Calculations on PbCaRb2Sb2 in #72 with r²SCAN+rVV10 yield a Rb 4p electron count per atom (filled states) of 6.0, a Rb 4p-band center vs. VBM (occupied states) of -12.69 eV, a Pb 6s electron count per atom (filled states) of 1.9, a Pb 6s-band center vs. VBM (occupied states) of -8.25 eV, a Pb 6p electron count per atom (filled states) of 2.2 and a Sb 5s electron count per atom (filled states) of 1.7.